DFT results

According to r2SCAN, Zn_i in amorphous La$_{2}$Si$_{2}$O$_{7}$ (in the +1 charge state, mean over the most stable site of each cell) (remark: this method missed its lab check; a learned potential made the glass; charge or spin leaves the guest in some cells) has a shortest interatomic distance from Zn of 1.95 Å.
According to r2SCAN, interstitial Zn at the Ga-core 90° Lomer dislocation in GaP (#216) (Burgers vector 1/2⟨110⟩, line along ⟨110⟩, glide plane (001), core structure: 5/7 ring, one defect per 15.4 Å of line) (remark: the crystal between the cell's cores is strongly sheared) has a shortest bond length of Zn at the dislocation core in the 0 charge state of 2.27 Å, a Loewdin partial charge of the zinc atom at the dislocation core, for overall defect charge 0 of 1.27 e, a distance of the lowest-energy site from the dislocation core centre, charge state 0 of 3.2 Å and an excess Voronoi volume of its most stable site in the clean dislocation core, for charge state 0 of 7.9 %.
According to r2SCAN, Zn replacing Ge at a full screw dislocation in Ge (#227) (Burgers vector 1/2⟨110⟩, line along ⟨110⟩, core structure: glide set, reconstructed with a double period, one defect per 16.1 Å of line) has a shortest bond length of Zn at the dislocation core in the -2 charge state of 2.41 Å, a Loewdin partial charge of the zinc atom at the dislocation core, for overall defect charge -2 of 1.26 e, a distance of the lowest-energy site from the dislocation core centre, charge state -2 of 4.1 Å and an excess Voronoi volume of its most stable site in the clean dislocation core, for charge state -2 of 1.6 %.